Computed values

With scalar-relativistic r2SCAN, we obtain for an isolated neutral Na–Rb atom pair (lowest state found, E_int/Vnn, with Vnn the nuclear repulsion energy) (remark: not checked against measurements) a screening function φ(1.8 Å) of 0.00160, a screening function φ(2 Å) of 0.000935, a screening function φ(2.2 Å) of 0.000555, a screening function φ(2.4 Å) of 0.000312, a screening function φ(2.6 Å) of 0.000138 and a screening function φ(2.8 Å) of 3.36e-06.
Calculations on an isolated neutral C–Na atom pair (lowest state found, E_int/Vnn, with Vnn the nuclear repulsion energy) with scalar-relativistic r2SCAN (remark: not checked against measurements) yield a screening function φ(0.3 Å) of 0.233, a screening function φ(0.35 Å) of 0.193, a screening function φ(0.4 Å) of 0.158, a screening function φ(0.45 Å) of 0.129, a screening function φ(0.5 Å) of 0.105 and a screening function φ(0.6 Å) of 0.0703.
With scalar-relativistic r2SCAN, we obtain for an isolated neutral Ar–Pt atom pair (lowest state found, E_int/Vnn, with Vnn the nuclear repulsion energy) (remark: not checked against measurements; lacks spin-orbit coupling, which matters here) a screening function φ(1 Å) of 0.00700, a screening function φ(1.1 Å) of 0.00486, a screening function φ(1.2 Å) of 0.00337, a screening function φ(1.3 Å) of 0.00232, a screening function φ(1.4 Å) of 0.00157 and a screening function φ(1.5 Å) of 0.00104.
Calculations on an isolated neutral Pt–Au atom pair (lowest state found, E_int/Vnn, with Vnn the nuclear repulsion energy) with scalar-relativistic r2SCAN (remark: not checked against measurements) yield a screening function φ(0.45 Å) of 0.0409, a screening function φ(0.5 Å) of 0.0315, a screening function φ(0.6 Å) of 0.0195, a screening function φ(0.7 Å) of 0.0127, a screening function φ(0.8 Å) of 0.00843 and a screening function φ(0.9 Å) of 0.00568.
With scalar-relativistic r2SCAN, we obtain for an isolated neutral F–Ne atom pair (lowest state found, E_int/Vnn, with Vnn the nuclear repulsion energy) (remark: not checked against measurements) a screening function φ(0.07 Å) of 0.629, a screening function φ(0.1 Å) of 0.533, a screening function φ(0.125 Å) of 0.468, a screening function φ(0.15 Å) of 0.413, a screening function φ(0.2 Å) of 0.333 and a screening function φ(0.25 Å) of 0.273.
With scalar-relativistic r2SCAN, we obtain for an isolated neutral Y–Hg atom pair (lowest state found, E_int/Vnn, with Vnn the nuclear repulsion energy) (remark: not checked against measurements) a screening function φ(0.8 Å) of 0.0124, a screening function φ(0.9 Å) of 0.00853, a screening function φ(1 Å) of 0.00592, a screening function φ(1.1 Å) of 0.00418, a screening function φ(1.2 Å) of 0.00299 and a screening function φ(1.3 Å) of 0.00216.
With scalar-relativistic r2SCAN, we obtain for an isolated neutral B–Cl atom pair (lowest state found, E_int/Vnn, with Vnn the nuclear repulsion energy) (remark: not checked against measurements) a screening function φ(0.3 Å) of 0.226, a screening function φ(0.35 Å) of 0.183, a screening function φ(0.4 Å) of 0.150, a screening function φ(0.45 Å) of 0.123, a screening function φ(0.5 Å) of 0.103 and a screening function φ(0.6 Å) of 0.0762.
With scalar-relativistic r2SCAN, we obtain for an isolated pair of neutral Hf atoms (lowest electronic state found, the interaction energy over the bare nuclei's repulsion) (remark: not checked against measurements) a screening function φ(0.9 Å) of 0.00518 and a screening function φ(1 Å) of 0.00340.
Calculations on an isolated neutral K–Cd atom pair (lowest state found, E_int/Vnn, with Vnn the nuclear repulsion energy) with scalar-relativistic r2SCAN (remark: not checked against measurements) yield a screening function φ(0.25 Å) of 0.181, a screening function φ(0.3 Å) of 0.145, a screening function φ(0.35 Å) of 0.115, a screening function φ(0.4 Å) of 0.0917, a screening function φ(0.45 Å) of 0.0747 and a screening function φ(0.5 Å) of 0.0618.
With scalar-relativistic r2SCAN, we obtain for an isolated neutral V–Ta atom pair (lowest state found, E_int/Vnn, with Vnn the nuclear repulsion energy) (remark: not checked against measurements; r2SCAN's free V atom has a configuration that isn't the lowest in CCSD(T); lacks spin-orbit coupling, which matters here) a screening function φ(1 Å) of 0.00499, a screening function φ(1.1 Å) of 0.00321, a screening function φ(1.2 Å) of 0.00202, a screening function φ(1.3 Å) of 0.00120, a screening function φ(1.4 Å) of 0.000662 and a screening function φ(1.5 Å) of 0.000292.
With scalar-relativistic r2SCAN, we obtain for an isolated neutral K–Mn atom pair (lowest state found, E_int/Vnn, with Vnn the nuclear repulsion energy) (remark: not checked against measurements) a screening function φ(3 Å) of 1.7e-05 and a screening function φ(3.25 Å) of -7.32e-05.
With scalar-relativistic r2SCAN, we obtain for an isolated pair of neutral H and P atoms (lowest electronic state found, the interaction energy over the bare nuclei's repulsion) (remark: not checked against measurements) a screening function φ(0.6 Å) of 0.0970, a screening function φ(0.7 Å) of 0.0633, a screening function φ(0.8 Å) of 0.0371, a screening function φ(0.9 Å) of 0.0175, a screening function φ(1 Å) of 0.00320 and a screening function φ(1.1 Å) of -0.00698.
Calculations on an isolated neutral Na–Ni atom pair (lowest state found, E_int/Vnn, with Vnn the nuclear repulsion energy) with scalar-relativistic r2SCAN (remark: not checked against measurements) yield a screening function φ(1.6 Å) of 0.000930, a screening function φ(1.8 Å) of 0.000240, a screening function φ(2 Å) of -0.000252 and a screening function φ(2.2 Å) of -0.000552.
Calculations on an isolated neutral Mg–Lu atom pair (lowest state found, E_int/Vnn, with Vnn the nuclear repulsion energy) with scalar-relativistic r2SCAN (remark: not checked against measurements) yield a screening function φ(2 Å) of 0.000557, a screening function φ(2.2 Å) of 0.000320, a screening function φ(2.4 Å) of 0.000174, a screening function φ(2.6 Å) of 5.49e-05, a screening function φ(2.8 Å) of -3.71e-05 and a screening function φ(3 Å) of -8.77e-05.
With scalar-relativistic r2SCAN, we obtain for an isolated neutral S–Ti atom pair (lowest state found, E_int/Vnn, with Vnn the nuclear repulsion energy) (remark: not checked against measurements; r2SCAN's free Ti atom has a configuration that isn't the lowest in CCSD(T)) a screening function φ(1.4 Å) of 0.00257, a screening function φ(1.5 Å) of 0.00113, a screening function φ(1.6 Å) of 3.17e-05 and a screening function φ(1.8 Å) of -0.00138.
Calculations on an isolated neutral O–In atom pair (lowest state found, E_int/Vnn, with Vnn the nuclear repulsion energy) with scalar-relativistic r2SCAN (remark: not checked against measurements) yield a screening function φ(0.5 Å) of 0.0709, a screening function φ(0.6 Å) of 0.0472, a screening function φ(0.7 Å) of 0.0319, a screening function φ(0.8 Å) of 0.0220, a screening function φ(0.9 Å) of 0.0153 and a screening function φ(1 Å) of 0.0106.
Calculations on an isolated neutral Cl–Ag atom pair (lowest state found, E_int/Vnn, with Vnn the nuclear repulsion energy) with scalar-relativistic r2SCAN (remark: not checked against measurements) yield a screening function φ(1.2 Å) of 0.00460, a screening function φ(1.3 Å) of 0.00314, a screening function φ(1.4 Å) of 0.00206, a screening function φ(1.5 Å) of 0.00126, a screening function φ(1.6 Å) of 0.000669 and a screening function φ(1.8 Å) of -7.54e-05.
With scalar-relativistic r2SCAN, we obtain for an isolated neutral Kr–Kr atom pair (lowest state found, E_int/Vnn, with Vnn the nuclear repulsion energy) (remark: this method missed its lab check on noble gases' repulsion below 80 eV) a screening function φ(2.2 Å) of 0.000549, a screening function φ(2.4 Å) of 0.000320, a screening function φ(2.6 Å) of 0.000180, a screening function φ(2.8 Å) of 9.79e-05, a screening function φ(3 Å) of 5.06e-05 and a screening function φ(3.25 Å) of 2e-05.
Calculations on an isolated neutral Na–Te atom pair (lowest state found, E_int/Vnn, with Vnn the nuclear repulsion energy) with scalar-relativistic r2SCAN (remark: not checked against measurements; the basis may hold a barely bound electron too tightly) yield a screening function φ(0.2 Å) of 0.248 and a screening function φ(0.4 Å) of 0.101.
Calculations on an isolated pair of neutral S and Ni atoms (lowest electronic state found, the interaction energy over the bare nuclei's repulsion) with scalar-relativistic r2SCAN (remark: not checked against measurements) yield a screening function φ(0.5 Å) of 0.0664, a screening function φ(0.6 Å) of 0.0457, a screening function φ(0.7 Å) of 0.0296, a screening function φ(0.8 Å) of 0.0189, a screening function φ(0.9 Å) of 0.0123 and a screening function φ(1 Å) of 0.00822.
Calculations on an isolated neutral F–Pt atom pair (lowest state found, E_int/Vnn, with Vnn the nuclear repulsion energy) with scalar-relativistic r2SCAN (remark: not checked against measurements; lacks spin-orbit coupling, which matters here) yield a screening function φ(0.8 Å) of 0.0147, a screening function φ(0.9 Å) of 0.00987, a screening function φ(1 Å) of 0.00650, a screening function φ(1.1 Å) of 0.00409, a screening function φ(1.2 Å) of 0.00239 and a screening function φ(1.3 Å) of 0.00122.
Calculations on an isolated neutral Zr–Rh atom pair (lowest state found, E_int/Vnn, with Vnn the nuclear repulsion energy) with scalar-relativistic r2SCAN (remark: not checked against measurements) yield a screening function φ(0.7 Å) of 0.0238, a screening function φ(0.8 Å) of 0.0162 and a screening function φ(0.9 Å) of 0.0107.
Calculations on an isolated neutral Fe–Pt atom pair (lowest state found, E_int/Vnn, with Vnn the nuclear repulsion energy) with scalar-relativistic r2SCAN (remark: not checked against measurements; lacks spin-orbit coupling, which matters here) yield a screening function φ(1.6 Å) of 0.000234, a screening function φ(1.8 Å) of -8.24e-05 and a screening function φ(2 Å) of -0.000224.
Calculations on an isolated neutral Li–N atom pair (lowest state found, E_int/Vnn, with Vnn the nuclear repulsion energy) with scalar-relativistic r2SCAN (remark: not checked against measurements) yield a screening function φ(0.05 Å) of 0.744, a screening function φ(0.07 Å) of 0.672, a screening function φ(0.1 Å) of 0.586, a screening function φ(0.125 Å) of 0.526, a screening function φ(0.15 Å) of 0.474 and a screening function φ(0.2 Å) of 0.381.
Calculations on an isolated neutral Tc–Ba atom pair (lowest state found, E_int/Vnn, with Vnn the nuclear repulsion energy) with scalar-relativistic r2SCAN (remark: not checked against measurements; r2SCAN's free Tc atom has a configuration that isn't the lowest in CCSD(T)) yield a screening function φ(1.1 Å) of 0.00537, a screening function φ(1.2 Å) of 0.00375, a screening function φ(1.3 Å) of 0.00259, a screening function φ(1.4 Å) of 0.00174, a screening function φ(1.5 Å) of 0.00113 and a screening function φ(1.6 Å) of 0.000707.
With scalar-relativistic r2SCAN, we obtain for an isolated neutral Co–I atom pair (lowest state found, E_int/Vnn, with Vnn the nuclear repulsion energy) (remark: not checked against measurements; r2SCAN's free Co atom has a configuration that isn't the lowest in CCSD(T)) a screening function φ(1.6 Å) of 0.000664, a screening function φ(1.8 Å) of 0.000111, a screening function φ(2 Å) of -0.000173 and a screening function φ(2.2 Å) of -0.000307.
Calculations on an isolated neutral In–Xe atom pair (lowest state found, E_int/Vnn, with Vnn the nuclear repulsion energy) with scalar-relativistic r2SCAN (remark: not checked against measurements) yield a screening function φ(0.35 Å) of 0.0882, a screening function φ(0.4 Å) of 0.0705, a screening function φ(0.45 Å) of 0.0575, a screening function φ(0.5 Å) of 0.0473, a screening function φ(0.6 Å) of 0.0320 and a screening function φ(0.7 Å) of 0.0220.
With scalar-relativistic r2SCAN, we obtain for an isolated neutral B–Sn atom pair (lowest state found, E_int/Vnn, with Vnn the nuclear repulsion energy) (remark: not checked against measurements) a screening function φ(0.4 Å) of 0.110, a screening function φ(0.45 Å) of 0.0921, a screening function φ(0.5 Å) of 0.0773, a screening function φ(0.6 Å) of 0.0534, a screening function φ(0.7 Å) of 0.0365 and a screening function φ(0.8 Å) of 0.0254.
Calculations on an isolated neutral Ar–Y atom pair (lowest state found, E_int/Vnn, with Vnn the nuclear repulsion energy) with scalar-relativistic r2SCAN (remark: not checked against measurements) yield a screening function φ(2 Å) of 0.000742, a screening function φ(2.2 Å) of 0.000403, a screening function φ(2.4 Å) of 0.000217, a screening function φ(2.6 Å) of 0.000122, a screening function φ(2.8 Å) of 7.33e-05 and a screening function φ(3 Å) of 4.7e-05.
With scalar-relativistic r2SCAN, we obtain for an isolated neutral Co–Br atom pair (lowest state found, E_int/Vnn, with Vnn the nuclear repulsion energy) (remark: not checked against measurements) a screening function φ(0.25 Å) of 0.179, a screening function φ(0.3 Å) of 0.141, a screening function φ(0.35 Å) of 0.110, a screening function φ(0.4 Å) of 0.0857, a screening function φ(0.45 Å) of 0.0682 and a screening function φ(0.5 Å) of 0.0555.
Calculations on an isolated neutral Hf–Pb atom pair (lowest state found, E_int/Vnn, with Vnn the nuclear repulsion energy) with scalar-relativistic r2SCAN (remark: not checked against measurements; lacks spin-orbit coupling, which matters here) yield a screening function φ(2 Å) of 8.38e-05, a screening function φ(2.2 Å) of 4.67e-07 and a screening function φ(2.4 Å) of -3.99e-05.
With scalar-relativistic r2SCAN, we obtain for an isolated neutral Al–Se atom pair (lowest state found, E_int/Vnn, with Vnn the nuclear repulsion energy) (remark: not checked against measurements) a screening function φ(1.2 Å) of 0.00624, a screening function φ(1.3 Å) of 0.00433, a screening function φ(1.4 Å) of 0.00279, a screening function φ(1.5 Å) of 0.00156, a screening function φ(1.6 Å) of 0.000620 and a screening function φ(1.8 Å) of -0.000592.